We ran rev-vdW-DF2 on WSn2S2Se4 (space group P3m1) (at 3 GPa) and found that its DOS near EF (about ±0.2 eV) is 0.207 states/eV per atom.

When Cr6WSi (space group Pm-3) is calculated with r2SCAN meta-GGA, the average volume per atom is 12.1 Å³ per atom.

We ran optPBE-vdW on Co3AuNi4 (space group Cm) and found that its DOS near EF (about ±0.2 eV) is 1.226 states/eV per atom, its spin polarization P close to the Fermi level is -74.36 % and its largest atomic spin magnetic moment is 1.713 Bohr magnetons.

We ran DFT (PBEsol) on Cd3S2Se (space group P-4m2) and found that its enthalpy of formation is -0.60 eV/atom.

When PdCu2Te6 (space group P-31m) is calculated with SevenNet-0 (machine-learned potential) (remark: without LO-TO splitting), the ω_max(Γ) is 144 cm^-1.

When CrV3P4 (space group Pm) (+1% biaxial strain in the (001) plane) is calculated with HSE06 hybrid DFT, the DOS near EF (about ±0.2 eV) is 0.404 states/eV per atom, the energy difference ΔE with respect to the unstrained lattice is 2.226 meV atom⁻¹ and the mean in-plane stress (negative in compression) is 2.707 GPa.

We ran MS1 on rubidium dibromoiodide (space group R-3m) (+2.4% uniaxial strain along [0001]) and found that its average volume per atom is 56.3 Å³ per atom.

When KBaP (space group F-43m) is calculated with DFT-LDA, the me* is 0.26 m₀.